Computed values

anatase TiO2 (I41/amd) with Ge on 3.12% of the Ti sites (9.1×10²⁰ cm⁻³), periodic array of neutral dopants, at the undoped r2SCAN lattice, no spin-orbit coupling
functional: LAK on r²SCAN geometries
remark: not checked against measurements
doping-induced valence band edge shift (aligned at the host cores): 0.005 eV
band-unfolding weight of the VBM state: 99 %
Ge share of the VB edge: 0.0 %
energy shift of the bottom of the conduction band on doping, with the cores of the host atoms lined up: 0.040 eV
Bloch spectral weight of the CB edge: 94 %
Ge share of the CB edge: 0.0 %

interstitial-type O defect near the interface of a monoclinic HfO2(001) layer on non-crystalline SiO2, 0.3 Å into the monoclinic HfO2 from interface 2, bonded to 2 O at charge +2, bonded to 2 Hf + 1 Si at charge -2
functional: TASK
remark: one site in one model; the defect moves or rebonds away from this site; its depth differs with its charge; the same calculation in HSE06 missed its lab check
U_eff (q = +1): 2.23 eV
U_eff (q = 0): 0.47 eV

pristine β-Si3N4(0001), etch step *NH2 + *NH → *N + NH3(g) (NH3 forming from NH2 and a neighbouring NH; once the site has reacted with 3 HBr), in-plane cell area of 1.50 nm²
functional: rev-vdW-DF2//r²SCAN+rVV10
remark: not checked against measurements; the initial surface may have a lower form; the surface is metastable, as it has a lower form
reaction barrier: 1.09 eV
reverse activation energy relative to the adsorbed products: 1.35 eV
effective activation energy E_a,eff (largest rise from any state to any subsequent state, desorption included): 1.83 eV

4H-carborundum, substitutional As impurity at the Si site adjacent to a substitutional N impurity at the C site, ground-state configuration in each charge state
functional: HSE06
remark: not checked against measurements
relaxation volume in charge state 0: 5.2 Å3
formation energy sensitivity to equibiaxial tensile strain in the (001) plane for the defect with charge 0, ∂E_form/∂ε: -195 meV/%
lowest slope of formation energy vs. tensile strain among defect orientations, uniaxial stress along [100], charge 0: -129 meV/%
rate of change of the formation energy with uniaxial-stress tensile strain along [100], q = 0, highest value over orientations: 26 meV/%

Ge(111):H (1 ML H on the top Ge atoms) after adsorption of 2.4 O per nm², cell area 1.25 nm²
functional: HSE06//r²SCAN+rVV10
remark: r2SCAN+rVV10 missed its lab check on level shifts
vacuum level offset between the modified and unmodified surfaces (modified minus unmodified), referenced to the bulk-like region of the slab: 0.24 eV

Si3Ge (P-4m2) with Tl on 12.5% of the Ge sites (1.5×10²¹ cm⁻³), ordered alloy, periodic array of neutral dopants, at the undoped r2SCAN lattice, no spin-orbit coupling
functional: LAK on r²SCAN geometries
remark: the same calculation in HSE06 missed its lab check
optical hole mass with E_F shifted rigidly in the undoped host bands to give the same hole count: 0.389 m0
unscreened plasma frequency ħω_p (rigid-band model of the undoped host, same hole density): 2.31 eV

diamond (carbon), substitutional Mo, charge +1, spin 1/2, about C2v symmetry, nucleus: Mo with 12 C at 1.85 to 2.57 Å, part of the defect and with the most spin
functional: r²SCAN on HSE06 geometries
remark: transition-metal guests' couplings missed their lab check; the orbital term is left out, and may be large
isotropic hyperfine coupling constant a_iso of ⁹⁵Mo: 65.2 MHz
anisotropic ⁹⁵Mo hyperfine constant b (A∥ = a + 2b): 25.4 MHz

SiH2(NHtBu)2 adsorbed on Si(110), with one H on each top Si atom, coverage 0.60 × 10¹⁴ cm⁻², molecular state
functional: ωB97M-V//r²SCAN+rVV10
remark: not checked against measurements
ΔE_ads (negative means binding): -0.63 eV

regular Si atom (as a self-trapping site) near the interface of SiO2 on the polar faces of 4H-SiC (model 3), 1.9 Å into amorphous SiO2 from interface 2 (C face, (000-1), of 4H-SiC), site bonded to 4 O
functional: r2SCAN
remark: one site in one model; shallow levels aren't counted
q (stable for all E_F in the 4H-SiC gap): 0.00 e

(2×2) phase of fcc-site O on Ir(111) at 1/4 ML coverage, Co atom (in C3CoNO4; bonded to N, 2 C and O, and to Ir of the surface) of reacted Co(CO)3(NO) (split into C2CoNO3 (on Ir) and CO (on Ir and O)), adsorbate coverage of 0.98 per nm²
functional: PBEsol ΔSCF on r²SCAN+rVV10 geometries
remark: not checked against measurements; other products may be lower; less sure for a transition metal in a compound
ΔBE(Co 2p3/2) vs. Co bonded to N and 3 C in Co(CO)3(NO)(g) (adsorbate-free surface work function added): -3.00 eV

the first transition state in the aqueous cleavage of the Si-N bond of Si(NHSiH3)(OH)2-NHSiH3 (a cluster model of silicon nitride) by HF with H3PO4, 3 further explicit waters, etchant at 1 mol/L, its parts already together, associative path; at this point: Si-F forms and H transfer
functional: ωB97M-V/SMD//B3LYP-D4
Si-N Wiberg bond order (bond to the leaving group): 0.54
partial charge on the central Si from IAO population analysis: 1.84 e
IAO charge on the leaving N: -0.96 e
Wiberg bond order of the Si–F bond being formed: 0.13

Ta(NtBu)(NEt2)3 adsorbed on bare Pt(111), coverage 0.60 per nm², intact
functional: r²SCAN+rVV10
slab deformation energy: 0.37 eV
molecular deformation energy on adsorption: 4.47 eV
interaction energy of the deformed adsorbate and surface: -8.44 eV
adsorption energy contribution from nonlocal vdW correlation: -1.98 eV

monoclinic ZrO2 (P21/c), interstitial N, net spin 0 μB at charge -1 and 1 μB at charge -2
functional: HSE06
remark: a lower electronic state was found; one charge is never the lowest (negative U); such values missed their lab check
reorganisation energy λ for q = -1, starting at the q = -2 equilibrium geometry: 3.29 eV

shorted FeCAP made of (001)-oriented Pca21 Hf0.5Zr0.5O2 and (111)-oriented, titanium-terminated TiN electrodes, 8 cation planes thick, ordered alloy, rock-salt TiN strained to the film, abrupt single-domain model, polarization relative to cubic fluorite, Nb in place of the metal of the electrode's first plane at the top interface, polarized away from the top interface
functional: TASK on r²SCAN+rVV10 geometries
remark: the same calculation in HSE06 missed its lab check; the film became distorted at an interface
electron SBH at the interface on the tail side of the polarization vector: 1.24 eV
n-type SBH (polarization into the interface): 0.51 eV
E_F − E_V at the interface that the polarisation points away from: 4.07 eV
φ_Bp at the interface where P points from the film into the electrode: 4.80 eV

porous low-k organosilicate glass (SiCOH) with two methyl groups per three Si atoms (simulated as Si27C18O45H54), reaction Si-O + H2S → Si-SH + H-O of one molecule with one Si-O bond, for one representative 1.62 Å Si–O bond, attacked Si coordinated by 3 O and 1 C, leaving O by 2 Si, Si–O–Si angle 141°
functional: r²SCAN+rVV10
remark: barely checked against measurements; the glass is a bond-switching model; probably about 0.2 eV too low, to judge by coupled cluster on molecules
energy of the activated complex relative to the free gas and the bare glass: 1.73 eV
ΔE‡ relative to the molecule's lowest minimum beside the bond: 2.02 eV

H interstitial in amorphous In-Al-Zn-O (In:Al:Zn = 3:1:2), sample #6 (154 atoms), Fermi level at the CBM, relative to ½H2
functional: DD-PBE0
remark: a learned potential made the glass; not checked against measurements; includes a lasting rearrangement of the glass
formation energy at the energetically preferred site for a hydroxyl beside a pair of trapped electrons, net charge -1: -0.41 eV

the aqueous cleavage of the B-O bond of BF2-OSi(OH)3 (a cluster model of borosilicate glass) by water (helped by NH3), 3 further explicit waters, etchant at 1 mol/L, associative path
functional: r²SCAN-D4/SMD//B3LYP-D4
remark: this method missed its lab check; the change with temperature is unreliable; rough, as its top isn't a saddle
log10 of the per-bond transition state theory rate in s⁻¹ at 80 °C in 1 M etchant: 2.0

hydrogen interstitial in a-SnO2, sample #4, 156 atoms
functional: HSE06 (relaxed in HSE06)
remark: a learned potential made the glass; the activation energy is too high, to judge by measurements on In-Ga-Zn oxides
long-range diffusion barrier relative to the most stable site, q = +1: 1.18 eV

gaseous InCl(OiPr), name: chloro(isopropoxo)indium
functional: binary-encounter-Bethe (BEB) theory on G0W0 levels//ωB97X-D3(BJ)
remark: not checked against measurements
total electron-impact ionization cross section at 10 eV: 0.134 Å²
total electron-impact ionization cross section at 12 eV: 0.785 Å²
total electron-impact ionization cross section at 15 eV: 2.79 Å²
total electron-impact ionization cross section at 20 eV: 6.80 Å²
total electron-impact ionization cross section at 30 eV: 12.4 Å²
total electron-impact ionization cross section at 50 eV: 17.2 Å²

pristine tantalum (110) substrate, F atom (bonded to 3 Ta of the surface; one of 4 alike) of reacted hexafluorobutadiene (split into 4 × F (on Ta) and C4F2 (on Ta)), adsorbate coverage of 0.81 per nm²
functional: r²SCAN+rVV10
remark: other products may be lower
shortest F–Ta bond length to the surface: 2.18 Å
longest F–Ta bond length to the surface: 2.26 Å
height h above the top non-H atom of the adsorbate-free slab: 1.5 Å

gaseous Si(NMe2)(OMe)3, name: (dimethylamino)trimethoxysilane
functional: G0W0@ωB97X-D3(BJ)//ωB97X-D3(BJ)
E_B of occupied level 7 (numbered from the HOMO, degenerate levels grouped): 13.1 eV
E_B of occupied level 8 (numbered from the HOMO, degenerate levels grouped): 13.9 eV
E_B of occupied level 9 (numbered from the HOMO, degenerate levels grouped): 15.0 eV
E_B of occupied level 10 (numbered from the HOMO, degenerate levels grouped): 15.5 eV
E_B of occupied level 11 (numbered from the HOMO, degenerate levels grouped): 15.8 eV
E_B of occupied level 12 (numbered from the HOMO, degenerate levels grouped): 16.5 eV

F-covered AlN(0001) (3 F per 4 topmost Al), Cl atom (bonded to Al, and to Al of the surface; Cl-Al 2.39 Å, Cl-surface Al 2.24 Å) of intact adsorbed AlCl3, adsorbate coverage of 1.00 per nm²
functional: r²SCAN ΔSCF on r²SCAN+rVV10 geometries
remark: not checked against measurements; the slab has an unscreened polarization field; partly dissociated, with a bond stretched by over 18%; at best metastable, as a reacted form is lower; a bond of the surface opens
Cl 2p3/2 binding energy minus that of Cl bonded to Al in gaseous AlCl3: -0.74 eV
initial-state contribution to the Cl 2p3/2 core-level shift relative to Cl bonded to Al in gas-phase AlCl3: 0.68 eV
Cl 2p3/2 core-level shift minus its initial-state part, relative to Cl bonded to Al in gas-phase AlCl3: -1.42 eV

α-gallium mononitride, substitutional Pt impurity at the Ga site, charge -1, spin 1, about C3v symmetry, nucleus: Ga with 4 N at 1.93 to 1.95 Å, 6.38 Å from the atom with the most spin, mean of 6 alike
functional: PBEsol on HSE06 geometries
remark: the sign means little, as η is near 1
C_Q(⁶⁹Ga): 3.16 MHz

SiCl3I–MoSi2(110) adsorption system (tetragonal substrate, molybdenum/silicon surface termination)
functional: rev-vdW-DF2
minimum Si-Si bond length between adsorbate and surface: 2.50 Å
shortest adsorbate-to-substrate Cl–Mo bond distance: 2.54 Å
shortest adsorbate-to-substrate I–Mo bond distance: 2.85 Å
r_max(Cl–Si), adsorbate-internal bonds: 2.36 Å
Si-I bond length of the adsorbed species: 2.75 Å

amorphous phase of GeSe, reaction Ge-Ge + CH3OH → Ge-OCH3 + H-Ge of one molecule with one Ge-Ge bond, selected typical bond: 2.72 Å, target Ge coordination: 2 Se and 1 Ge, leaving Ge coordination: 2 Se and 2 Ge, angles to the bond at the leaving atom: 114°, 115°, 127°
functional: r²SCAN+rVV10
remark: barely checked against measurements; a learned potential made the glass; probably about 0.2 eV too low, to judge by coupled cluster on molecules; includes a lasting rearrangement of the glass
energy of the activated complex relative to the free gas and the bare glass: 1.88 eV

zinc-blende GaAs (F-43m), N on As's site next to Sn on Ga's site, in its lowest form at each charge
functional: r2SCAN
ε(0/-) − E_v: 0.91 eV
d(E_T − E_V)/dp, 0/-1 level: 23 meV/GPa
d[E_C − ε(0/-1)]/dP: 88 meV/GPa

amorphous gallium zinc oxide (5:1 Ga:Zn) with one O replaced by F
functional: r2SCAN
remark: a learned potential made the glass; not checked against measurements
standard deviation over sites of the Fermi level, counted upwards from the conduction band minimum, at which the ion takes two electrons and parts into a neutral O vacancy and a distant ion (charge +1): 0.30 eV

the gas-phase ligand exchange Mo(CH2CHCH2)Cp(CO)2 + TiCl4 → MoCpCl(CO)2 + Ti(CH2CHCH2)Cl3
functional: r²SCAN-D4//ωB97X-D3(BJ)
remark: not checked against measurements
H(products) − H(reactants) at 298 K: 149.6 kJ/mol

a single Ag adatom on bare MgO(100)
functional: transition-state theory on PBEsol with r²SCAN+rVV10's prefactor
remark: the same calculation in r2SCAN+rVV10 missed its lab check on barriers
jump rate per path along the easiest diffusion direction at 25 °C: 1.9e+09 s⁻¹
jump rate per path along the easiest diffusion direction at 100 °C: 6e+09 s⁻¹
jump rate per path along the easiest diffusion direction at 250 °C: 2.3e+10 s⁻¹

a free-standing (110) film of 8 cation layers cut from polar orthorhombic (Pca21) HfO2, polar axis c, with 1 × (O added as a peroxide) on each face per 36 Å² cell
functional: one-shot HSE06 on r²SCAN+rVV10 orbitals and geometries
remark: this method missed its lab check; the k-mesh can miss a band edge
IP (bulk VBM, average of both sides): 8.18 eV

hydroxylated α-Al2O3(0001), with 15.3 bridging OH per nm², reaction O-Al(iBu)2* + H2O → O-Al(iBu)(OH)* + isobutane (co-reactant's ligand exchange; following O-H* + Al(iBu)3 → O-Al(iBu)2* + isobutane; the grafted Al is bonded to one O and one OH of the surface), 1.37 nm² cell
functional: RPBE//r²SCAN+rVV10
remark: not checked against measurements
reactant E_ad (negative for exothermic adsorption): -0.24 eV
net energy change from isolated reactants to isolated products: -2.13 eV
reaction energy from isolated reactants to adsorbed products (before desorption): -1.92 eV
volatile by-product desorption energy: -0.21 eV

RuCl2(CO)3 adsorbed on RuAl(110) exposing both Al and Ru atoms
functional: rev-vdW-DF2
shortest adsorbate-to-substrate Ru–Al bond distance: 2.67 Å
minimum Ru-Ru bond length between adsorbate and surface: 2.76 Å
shortest adsorbate-to-substrate C–Ru bond distance: 2.10 Å
shortest adsorbate-to-substrate C–Al bond distance: 2.34 Å
shortest adsorbate-to-substrate O–Ru bond distance: 2.27 Å
shortest adsorbate-to-substrate Cl–Ru bond distance: 2.48 Å